Task: estimate the DFT-r2SCAN result for Nb$_2$CN (P4/mmm).
Answer: magnetic moment 0.00 μB/atom

Q: What does DFT-HSE06 give for Ba3MoN3H (P-6m2)?
A: The magnetic moment is 0.00 μB/atom.

Task: estimate the r²SCAN+rVV10 result for KAuI$_3$ (C2/m).
Answer: magnetic moment 0.00 μB/atom

Q: What does DFT-PBEsol give for NbMo2 (I4/mmm)?
A: The magnetic moment is 0.00 μB/atom.

Task: estimate the DFT-r2SCAN result for Na3LiW2O8 (P1).
Answer: magnetic moment 0.00 μB/atom

Task: estimate the DFT-r2SCAN result for NbSiS$_4$ (C2/m).
Answer: magnetic moment 0.00 μB/atom

Task: estimate the r²SCAN+rVV10 result for Sr2MgH6 (P-3m1).
Answer: magnetic moment 0.00 μB/atom

Task: estimate the HSE06+D3 result for LiPS$_2$ (C2/c).
Answer: magnetic moment 0.00 μB/atom

Task: estimate the r²SCAN+rVV10 result for ZrRuSb (F$\bar{4}$3m).
Answer: magnetic moment 0.00 μB/atom

Q: What does DFT-HSE06 give for BeIn$_2$O$_4$ (I4/mmm)?
A: The magnetic moment is 0.00 μB/atom.

Q: What does DFT-PBEsol give for LiPdPtBe (F$\bar{4}$3m)?
A: The magnetic moment is 0.00 μB/atom.

Task: estimate the r²SCAN+rVV10 result for PdH (P6$_3$/mmc).
Answer: magnetic moment 0.00 μB/atom

Task: estimate the r²SCAN+rVV10 result for KPbClF$_2$ (Cmcm).
Answer: magnetic moment 0.00 μB/atom

Q: What does DFT-r2SCAN give for TiPtGa (P6$_3$/mmc)?
A: The magnetic moment is 0.00 μB/atom.

Task: estimate the DFT-r2SCAN result for LaAuCdP$_2$ (P3m1).
Answer: magnetic moment 0.00 μB/atom

Q: What does DFT-r2SCAN give for ThBeAl (P$\bar{6}$m2)?
A: The magnetic moment is 0.20 μB/atom.

Task: estimate the DFT-r2SCAN result for Na4BaSbP (R3m).
Answer: magnetic moment 0.00 μB/atom

Task: estimate the r²SCAN+rVV10 result for V$_2$O$_5$ (P321).
Answer: magnetic moment 0.00 μB/atom

Q: What does DFT-r2SCAN give for ordered Sr$_{0.5}$Ca$_{0.5}$Hg (Fm$\bar{3}$m)?
A: The magnetic moment is 0.00 μB/atom.

Q: What does DFT-r2SCAN give for HfTi3Os4 (Im-3m)?
A: The magnetic moment is 0.00 μB/atom.

Q: What does r²SCAN+rVV10 give for LaFe$_2$Ge$_2$ (I4/mmm)?
A: The magnetic moment is 1.08 μB/atom.

Q: What does r²SCAN+rVV10 give for LiSbS2 (Fdd2)?
A: The magnetic moment is 0.00 μB/atom.

Task: estimate the DFT-r2SCAN result for Zn(IO3)2 (P21).
Answer: magnetic moment 0.00 μB/atom

Task: estimate the rev-vdW-DF2 result for NbMoTe2Se2 (P-6m2).
Answer: magnetic moment 0.00 μB/atom

Task: estimate the DFT-PBE result for YRu2Si2 (I4/mmm).
Answer: magnetic moment 0.00 μB/atom

Q: What does vdW-DF3-opt2 give for Y$_2$IrBr$_2$ (P6$_3$/mmc)?
A: The magnetic moment is 0.00 μB/atom.

Q: What does r²SCAN+rVV10 give for Mn2TiS6 (P-3m1) (remark: the magnetic order is undecided)?
A: The magnetic moment is 0.67 μB/atom.

Q: What does DFT-PBEsol give for NbAl$_3$B$_8$ (P6/mmm)?
A: The magnetic moment is 0.00 μB/atom.

Task: estimate the DFT-r2SCAN result for LiPtO$_2$ (Pmmm).
Answer: magnetic moment 0.00 μB/atom

Q: What does DFT-r2SCAN give for La3Au3Sb4 (I-43d)?
A: The magnetic moment is 0.00 μB/atom.

Task: estimate the DFT-HSE06 result for Rb2SrZnBi2 (I-4m2).
Answer: magnetic moment 0.00 μB/atom

Q: What does DFT-r2SCAN give for LiMgGa (P$\bar{6}$2m)?
A: The magnetic moment is 0.00 μB/atom.